When C₆H₄BBrO₂ [No. 15] ((001) in-plane biaxial strain of -1.5%) is calculated with HSE06+D3, the calculated band gap is 4.8 eV.
We ran WC on LaRbS₂ [No. 166] and found that its orientationally averaged effective hole mass (harmonic average) is 0.761 m₀.
When IrCaSr₂S₆ [No. 14] is calculated with DFT (r2SCAN), the electronic DOS in a window of about ±0.4 eV centered on the Fermi energy is 0.627 states/eV per atom.
We ran DFT-PBEsol on Co3Ni3Ge2Si4 [Pm] (at 8 GPa) (remark: doubtful: the average over energy may be far from the value at the Fermi level itself, and can even change the other way) and found that its electronic DOS in a window of about ±0.4 eV centered on the Fermi energy is 0.518 states/eV per atom.